compound	symmetry	case	method	remark	result	expt.
TaNbN	P3m1	neutral Nb vacancy, 27-atom cell	PBEsol	-	average displacement of first-nearest-neighbor atoms away from the defect site 0.028 Å; maximum host-atom displacement Δr_max 0.041 Å	-
TaVO5	Pmn21	(100) surface, 7.5 Å film	HSEsol	-	electron affinity (EA) 4.60 eV	-
monoclinic ordered Hf₀.₅Zr₀.₅N	C2/m	-	PBE	-	near-Fermi-level density of states (DOS, window half-width ≈ 0.2 eV) 0.262 states/eV per atom; VRH shear modulus G 152.7 GPa; Hill-averaged Young's modulus 381.2 GPa; Poisson's ratio from the Hill-averaged bulk and shear moduli 0.248; longitudinal sound velocity vl (polycrystalline) 6.639 km/s; isotropic aggregate VS 3.843 km/s	-
monoclinic Ca₄HfZr₃S₁₂	Pm	-	PBE	doubtful: it includes the strain energy of another functional's geometry	ΔHf -1.84 eV atom⁻¹	-
triclinic NaLiCr₂O₄	P-1	point defect Nᵢ⁰, vs. pure elements, 32 atoms/cell	PBE	-	E_form 3.54 eV	-
orthorhombic CuAs₂(100)	Pnnm	4.7 Å thick layer	PBE	-	near-Fermi-level density of states (DOS, window half-width ≈ 0.2 eV) 0.698 states/eV per atom	-
orthorhombic CrTaO₄	Cmmm	point defect Nb_Ta, 1 of 4 replaced	PBE	doubtful	energy of substitution 0.53 eV	-
tetragonal Cu₃PTe₄	I-42m	point defect Zn_Cu (site 1 of 2), 1 of 12 replaced	SevenNet-0 (machine-learned potential)	doubtful: it relaxed to a cell whose proportions differ from the given one's by over 8%	energy of substitution -0.52 eV	-
rhombohedral Al₂S₃(0001)	R-3c	8.2 Å thick layer	optB86b-vdW	-	electron affinity (EA) 4.73 eV	-
orthorhombic MgZn₂Te₃(100)	Imm2	6.5 Å thick layer	HSE06@PBE	-	calculated Eg (direct) 2.783 eV	-
cubic HfMo₂	Fd-3m	point defect Zn_Mo, 1 of 16 replaced	PBEsol	-	cell length a 7.477 Å; average of the 6 shortest interatomic distances from the doping site 2.655 Å; relative change in volume per atom -0.489 %	-
hexagonal ZrN(10-10)	P6₃/mmc	11.0 Å thick layer	r²SCAN	-	work function Φ 3.61 eV	ZrN (Fm-3m): work function = 3.9 eV